We ran vdW-DF2 on K2Li8TaNbO10 in P1 (remark: doubtful: it includes the strain energy of another functional's geometry) and found that its energy of mixing from KLi4NbO5 and KLi4TaO5 in the P-1 structure is -0.058 meV/atom.
When a (0 1 0)-oriented TiRuO4 surface in Cmmm (slab thickness = 13.3 Å) is calculated with DFT (PBE), the work function is 5.88 eV.
We ran r2SCANh on ordered GaSb0.5As0.5 in P-4m2 and found that its calculated widest gap near the Fermi level is 0.921 eV and its calculated gap between filled and empty levels is 0.921 eV. When GaSb0.5As0.5 (alloy, F-43m) is measured, the band gap is 0.81 eV.
We ran PET-MAD-S 1.6 (machine-learned potential) on Ga_Al in NbAl12 in Im-3 (on 1 of 24 sublattice sites) and found that its substitution energy is 0.01 eV.
When a freestanding sheet of ordered AlTe0.5Se0.5 is calculated with DFT (r2SCAN) (remark: doubtful), the ionization potential is 5.59 eV.
When a freestanding sheet of AlNbN2Br2 in Pm (N = 2 layers) is calculated with hybrid DFT (HSE06) (remark: doubtful), the electron affinity is 4.14 eV.
When ordered K2Na2OI1.5Cl0.5 in Amm2 is calculated with DFT-LDA, the calculated band gap is 1.20 eV.
When a (0 1 0)-oriented SnGe2C3 surface in Imm2 (H-terminated 20.0 Å slab) is calculated with DFT (PBEsol), the distance between the film's outermost nuclei other than H is 18.47 Å and the shortest distance between two atoms other than H is 1.957 Å.
We ran DFT (PBE) on V_Zr⁰ in hcp Zr (36-site supercell, all Δμ = 0 relative to the elemental phases) and found that its formation energy is 2.06 eV. When Zr (β (bcc), Im-3m) is measured, the vacancy formation energy is 1.75 eV.
We ran MS2 on a (1 0 0)-oriented CoPtGeSi surface in P21 (slab thickness = 14.4 Å) and found that its work function is 4.76 eV.
When GeSc2TeS3 in Imm2 is calculated with DFT-LDA, the volume is 21.2 Å³/atom.
When a (10-10)-oriented AlGa5N6 surface in P31m (slab thickness = 9.6 Å) is calculated with HSE06@PBE, the calculated smallest direct gap is 3.151 eV.
We ran PBEsol0 on Na2PtO3 in Fddd and found that its calculated widest gap near the Fermi level is 3.842 eV and its calculated gap between filled and empty levels is 3.842 eV.
We ran DFT (r2SCAN) on Zn_Al in ScAlIn2O6 in R3 (on 1 of 4 sublattice sites) and found that its net spin moment of the cell is 1 μB and its largest spin moment on one atom is 0.124 μB.
We ran PET-OMAD-S (machine-learned potential) on InGa2Al2P5 in Imm2 and found that its bulk modulus is 77 GPa.
When Sn_Ge in MoGeSi in I4mm (on 1 of 9 sublattice sites) is calculated with DFT (r2SCAN), the density of states within about 0.4 eV of the Fermi level is 0.151 states/eV per atom.